[r2SCAN+rVV10] one Ta atom on free-standing single-layer h-BN with one missing B atom, under 6% biaxial tensile strain, at the transition state for crossing the sheet: distance from the sheet's mid-plane = 0.00 Å, Bader charge of Ta = 1.62 e, Hirshfeld moment of Ta = 0.00 μB, net spin moment = 0 μB, shortest Ta-N distance = 1.90 Å, deformation energy of the sheet = 0.55 eV
[r2SCAN+rVV10] single Rh atom on free-standing graphene with an O-doped divacancy (4 rim C atoms replaced by O), adsorbed state, relaxed (remark: this method missed its lab check): distance from the sheet's mid-plane = 1.83 Å
[r2SCAN+rVV10] one Y atom on free-standing pristine monolayer 1H-MoTe2, at its deepest site: distance from the sheet's mid-plane = 0.00 Å, Bader charge of Y = 1.55 e, Hirshfeld moment of Y = 0.14 μB, net spin moment = 1 μB, shortest Y-Mo distance = 2.66 Å, shortest Y-Te distance = 2.80 Å
[r2SCAN+rVV10] single Ca atom on free-standing graphene with a C monovacancy whose 3 edge atoms are substituted by N, adsorbed state, relaxed (remark: this method missed its lab check): distance from the sheet's mid-plane = 1.66 Å